Simulation summary

## transition state of the gas-phase reaction RuCp2 + Si(OH)(OSiH3)3 → RuCp(OH) + Si(OSiH3)3(cyclo[CHCHCHCHCH]), singlet path, step 2 of 2; second reactant: a molecular model of a lone silanol; surface modeled: silica
ωB97X-D3(BJ) results
remark: another of the model's groups binds in the highest saddle, which may lie too low
Ru-C internuclear distance for the bond broken in going from reactants to products: 2.27 angstrom
Ru-C MBO (bond broken on reaction): 1.01
Si-O internuclear distance for the bond broken in going from reactants to products: 2.75 angstrom
Si-O MBO (bond broken on reaction): 0.09
Ru–O separation for the bond created by the reaction: 2.08 angstrom
Ru-O Mayer bond order (bond formed by the reaction): 0.54

## reactant complex of the gas-phase ligand exchange Ru(CH2CHCH2)2(cod) + Al(CH3)3 → Ru(CH2CHCH2)(CH3)(cod) + Al(CH2CHCH2)(CH3)2, singlet; cod: 1,5-cyclooctadiene
ωB97X-D3(BJ) results
Ru-C internuclear distance for the bond broken in going from reactants to products: 2.16 angstrom
Ru-C MBO (bond broken on reaction): 1.76
Al-C internuclear distance for the bond broken in going from reactants to products: 1.97 angstrom
Al-C MBO (bond broken on reaction): 1.05
Ru–C separation for the bond created by the reaction: 4.89 angstrom
Ru-C Mayer bond order (bond formed by the reaction): 0.00

## reactant complex of the gas-phase reaction Ru(C2H5)Cp(CO)2 + SiF(OH)(OSiH3)2 → Ru(OSiF(OSiH3)2)Cp(CO)2 + C2H6, singlet; second reactant: a molecular model of a silanol beside a fluoride; surface modeled: silica
ωB97X-D3(BJ) results
Ru-C internuclear distance for the bond broken in going from reactants to products: 2.14 angstrom
Ru-C MBO (bond broken on reaction): 0.90
H-O internuclear distance for the bond broken in going from reactants to products: 0.97 angstrom
H-O MBO (bond broken on reaction): 0.87
Ru–O separation for the bond created by the reaction: 3.75 angstrom
Ru-O Mayer bond order (bond formed by the reaction): 0.00